| compound | space group | functional | result |
|---|---|---|---|
| Ga20 Ni11 U4 | C2/m | r2SCAN meta-GGA | nearest neighbours (Ni–Ga) 2.39 Å; nearest neighbours (U–Ga) 2.91 Å |
| Br1 I1 Pd1 | P21/c | r2SCAN+rVV10 | hole mass (along b) 0.59 m_e; hole mass (along [101]) 0.72 m_e; hole mass (along [10−1]) 5.0 m_e |
| F12 Hg3 Rb2 Zn1 | R-3m | r2SCAN meta-GGA | mean Bader basin volume (Rb) 30.0 Å³; mean Bader basin volume (Hg) 17.0 Å³; mean Bader basin volume (Zn) 7.8 Å³; mean Bader basin volume (F) 16.2 Å³ |
| Fe1 Mg2 P2 Ru1 | Ibam | r2SCAN meta-GGA | magnetic moment 0.00 μB per atom |